Simulation summary

1. TiSiO4 (space group No. 51), +2.25% (001) biaxial strain, out-of-plane dimension fixed: GGA-PBE average nearest-neighbor distance 1.711 Å, smallest first-neighbour distance of silicon 1.653 Å, first-shell Si bond distance (max.) 1.659 Å
2. ReSTe (space group No. 160), +2% (0001) biaxial strain, out-of-plane dimension fixed: r2SCAN+D3(BJ) average nearest-neighbor distance 2.499 Å, smallest first-neighbour distance of rhenium 2.371 Å, first-shell Re bond distance (max.) 2.371 Å
3. CsGaS2-mC16 (space group No. 15), +2.4% (001) biaxial strain, out-of-plane dimension fixed: GGA-PBE average nearest-neighbor distance 2.695 Å, smallest first-neighbour distance of gallium 2.329 Å, first-shell Ga bond distance (max.) 2.329 Å
4. MoC (space group No. 216), with the lattice vectors of TaC: GGA-PBEsol average nearest-neighbor distance 2.076 Å, avg. NN distance at the Mo site (4 neighbors) 2.076 Å
5. RuCoNi (space group No. 107), with the lattice vectors of FeCoNi: GGA-PBEsol average nearest-neighbor distance 2.440 Å, avg. NN distance at the Ru site (12 neighbors) 2.487 Å
6. ZrSn3S8 (space group No. 166), +3% (0001) biaxial strain, out-of-plane dimension fixed: GGA-PBEsol average nearest-neighbor distance 2.588 Å, smallest first-neighbour distance of zirconium 2.581 Å, first-shell Zr bond distance (max.) 2.581 Å
7. ScFeCl6, atomically thin sheet, in-plane strain: -1%, biaxial: GGA-PBEsol average nearest-neighbor distance 2.385 Å, out-of-plane distance between the outermost atoms 2.790 Å, smallest first-neighbour distance of iron 2.373 Å, first-shell Fe bond distance (max.) 2.373 Å
8. maricite NaMnPO4, -1.5% (100) biaxial strain, out-of-plane dimension fixed: r²SCAN (remark: not the ground state) average nearest-neighbor distance 1.726 Å, smallest first-neighbour distance of phosphorus 1.525 Å, first-shell P bond distance (max.) 1.554 Å
9. Sr2RuPbO6 (space group No. 87), with the lattice vectors of Sr2RuSnO6: GGA-PBEsol average nearest-neighbor distance 2.067 Å, avg. NN distance at the Pb site (6 neighbors) 2.147 Å
10. zinc-blende Si0.5Ge0.5, applied [110]–[001] shear of +1.12%: GGA-PBEsol average nearest-neighbor distance 2.392 Å, smallest first-neighbour distance of silicon 2.392 Å, first-shell Si bond distance (max.) 2.404 Å
11. CoNi2Cu2 (space group R3m), +1% biaxial strain in the (0001) plane, other dimensions held: GGA-PBE average nearest-neighbor distance 2.500 Å, smallest first-neighbour distance of nickel 2.463 Å, first-shell Ni bond distance (max.) 2.542 Å
12. SnSc2Te4, atomically thin sheet: GGA-PBE average nearest-neighbor distance 2.971 Å, out-of-plane distance between the outermost atoms 10.68 Å, lattice parameter a 4.256 Å, avg. NN distance at the Sc site (6 neighbors) 2.977 Å
13. ordered Mo0.5W0.5PCl (space group No. 187), with the lattice vectors of MoWP2Br2: PBE+D3(BJ) average nearest-neighbor distance 2.489 Å, avg. NN distance at the Cl site (3 neighbors) 2.517 Å
14. VNi3Te8, sheet, +0.75% biaxial strain in its plane: GGA-PBEsol average nearest-neighbor distance 2.551 Å, out-of-plane distance between the outermost atoms 3.302 Å, smallest first-neighbour distance of nickel 2.517 Å, first-shell Ni bond distance (max.) 2.576 Å
15. Tl2PbSe3 (space group No. 2), with the lattice vectors of Tl2SnSe3: GGA-PBEsol average nearest-neighbor distance 2.765 Å, avg. NN distance at the Pb site (4 neighbors) 2.973 Å
16. ordered Ga0.5Al0.5P (space group No. 26), applied [010]–[001] shear of +2.25%: GGA-PBE average nearest-neighbor distance 2.377 Å, smallest first-neighbour distance of gallium 2.377 Å, first-shell Ga bond distance (max.) 2.394 Å